{"compound": "SrAg₅In", "space_group": "I4̄m2", "system": "(100) slab, thickness t = 10.8 Å", "method": "vdW-DF-C09", "work function [eV]": 3.86}